Computed values

Compound; Symmetry; System; Theory; Remark; Electron work function [eV]; experiment
4H-Ag; P6_3/mmc; (0001)-oriented surface, film 11.7 angstroms in thickness; DFT (PBEsol); doubtful: the k-mesh, or the interpolation on it, may be too coarse; 4.56; Ag (fcc, Fm-3m): work function 4.3 eV
KNi2Se2; I4/mmm; (100) surface, 3.9 Å film; DFT (PBEsol); -; 4.41; -